DFT results

third intermediate in the aqueous oxidation of the Zn-Te bond of Zn(OH)(H2O)2-TeH (a cluster model of ZnTe) by Br2, 3 further explicit waters, etchant at 1 mol/L, multistep oxidation; at this point: with the bond whole and no new group other than water on the metal after the oxidant has split by B3LYP-D4/C-PCM -> Zn–Te distance to the leaving group 2.686 angstrom